Calculated properties

wurtzite gallium nitride (P6<sub>3</sub>mc), complex of substitutional Mn on the Ga site and substitutional Si on the Ga site, charge q = +1, electron spin 2, symmetry ≈ Cs
functional: DD-PBE0 on HSE06 geometries
combined contribution of all gallium atoms to the net spin magnetisation: 0.10 electrons
combined contribution of all manganese atoms to the net spin magnetisation: 3.78 electrons
combined contribution of all nitrogen atoms to the net spin magnetisation: 0.11 electrons
combined contribution of all silicon atoms to the net spin magnetisation: 0.01 electrons